DFT results

We ran rev-vdW-DF2 with HSE06 band edges on interstitial B in rhombohedral Sb2Te3 [R-3m] (with the pure elements as reservoirs) (remark: an unsure finite-size correction; a lower state may be missing; not checked against measurements) and found that its defect formation energy E^f for a mid-gap Fermi level is 2.30 eV and its preferred defect charge q with the electron chemical potential at mid-gap is 1 e.
We ran HSE06 on Al on Ga's site in ZnInGaO4 [R3m] (with the pure elements as reservoirs) (remark: not checked against measurements) and found that its defect formation energy E^f for a mid-gap Fermi level is -2.82 eV, its preferred defect charge q with the electron chemical potential at mid-gap is 0.00 e and its ΔE_f(q = 0) with the Fermi energy at the VBM is -2.82 eV.
When the point defect Cu_{i} in B-Ta2O5 (chemical potentials referenced to the elemental phases) is calculated with HSE06 (remark: a lower state may be missing; not checked against measurements), the defect formation energy E^f for a mid-gap Fermi level is 0.04 eV, the preferred defect charge q with the electron chemical potential at mid-gap is 2 e, the ΔE_f(q = +3) with the Fermi energy at the VBM is -5.65 eV, the ΔE_f(q = +2) with the Fermi energy at the VBM is -4.72 eV and the ΔE_f(q = +1) with the Fermi energy at the VBM is -2.11 eV.
We ran r2SCAN with HSE06 band edges on the point defect Ar_{i} in 2H-AlN (chemical potentials referenced to the elemental phases) (remark: a lower state may be missing; not converged with the cell's size; not checked against measurements) and found that its defect formation energy E^f for a mid-gap Fermi level is 10.53 eV and its preferred defect charge q with the electron chemical potential at mid-gap is 0.00 e.
When the point defect Ge_{C} in 4H-SiC [P6_3mc, #186] (at the 2b position with 4 silicon neighbors averaging 1.88 Å away, atoms exchanged with the elements in their pure form) is calculated with r2SCAN with HSE06 band edges (remark: not converged with the cell's size; not checked against measurements), the defect formation energy E^f for a mid-gap Fermi level is 4.69 eV and the preferred defect charge q with the electron chemical potential at mid-gap is 0.00 e.
We ran r2SCAN with HSE06 band edges on the point defect C_{i} in alpha-TeO2 (under the most favourable growth conditions for the dopant, Δμ_C = -0.92 eV relative to the elemental phase) (remark: a lower state may be missing; not checked against measurements) and found that its defect formation energy E^f for a mid-gap Fermi level is 3.03 eV.
When the point defect Ta_{Ti} in cubic SrTiO3 [Pm-3m, #221] (chemical potentials referenced to the elemental phases) is calculated with HSE06 (remark: a hybrid suits this metal reservoir poorly; not checked against measurements), the defect formation energy E^f for a mid-gap Fermi level is -0.81 eV, the preferred defect charge q with the electron chemical potential at mid-gap is 1 e and the ΔE_f(q = +1) with the Fermi energy at the VBM is -2.47 eV.
We ran rev-vdW-DF2 with HSE06 band edges on the point defect Mo_{i} in monoclinic B4 C1 [Cm, #8] (chemical potentials referenced to the elemental phases) (remark: a lower state may be missing; not checked against measurements) and found that its defect formation energy E^f for a mid-gap Fermi level is 6.64 eV and its preferred defect charge q with the electron chemical potential at mid-gap is 0.00 e.